Calculated properties

CuFeVO5 (C2/c) | r²SCAN | formation energy -1.79 eV per atom
Ni3SrB3 (P-1) | r²SCAN | formation energy -0.33 eV per atom
bismuth manganite (P2_1/c) | r2SCAN+U | formation energy -1.67 eV per atom
BiYSr2Se5 (Pnma) | r²SCAN | formation energy -1.76 eV per atom
FeSi3 (Fmmm) | r²SCAN | formation energy -0.12 eV per atom
Nb6C (P2_1/m) | r²SCAN | formation energy -0.22 eV per atom
NiAcO3 (Pm-3m) | r²SCAN | formation energy -2.48 eV per atom
Mo3GaC2 (Pmm2) | r²SCAN | formation energy 0.00 eV per atom